Simulation summary

cubic Mo in Im-3m, Ni randomly substituted for Mo, 12.0 for every 100 atomic sites of the perfect crystal
functional: r²SCAN on PBEsol geometries
DOS at E<sub>F</sub>: 0.74 states/(eV atom)

adsorbed W atom on Si-terminated tetragonal WSi<sub>2</sub>(112) in the presence of preadsorbed O (14.5 atoms nm⁻²), simulation cell of 1.24 nm² in the surface plane
functional: r²SCAN+rVV10//rev-vdW-DF2
remark: the same calculation in rev-vdW-DF2 missed its lab check on clean surfaces; the surface itself rearranges; the layer rearranges into a higher form than its reference, and a lower one may exist; an adsorbed state may be short-lived; the layer has a lower arrangement that the search missed; may include a further rebuilding of the surface
formation energy relative to W(s): 1.06 eV
change in E<sub>ads</sub> with respect to the pristine surface (positive = less strongly bound): -0.46 eV